Compound	System	Functional	Remark	Result
amorphous oxide of In and Zn in the atomic ratio 1:1	In atom (bonded to 5 O; 3.76 Å from the defect) at an O vacancy holding two H (charge +2; as one H on metal and a hydroxyl; the missing O was bonded to 4 In; nearest metals In at 2.0 Å, In at 2.1 Å, In at 2.4 Å, In at 2.6 Å and In at 3.5 Å)	r²SCAN	not checked against measurements; a learned potential made the glass; without the cell's charged background, about 0.2 eV higher per unit of positive charge; with the core hole its sign may differ	initial-state In 1s binding energy relative to the average for indium in the defect-free film 0.47 eV; initial-state In 1s core-level shift (CLS) from the same atom's binding energy in the pristine structure 0.14 eV
homogeneous gas reaction in which RhCl(CO)$_{2}$ and Zn(C$_{2}$H$_{5}$)$_{2}$ swap ligands to yield Rh(C$_{2}$H$_{5}$)(CO)$_{2}$ and Zn(C$_{2}$H$_{5}$)Cl	-	PBE0-D3(BJ) on a saddle from the learned potential OrbMol-v2	not checked against measurements; DFT didn't confirm this saddle	electronic energy of the transition state for step 2 of 2 on the singlet pathway relative to the separated reactants -160.0 kJ mol⁻¹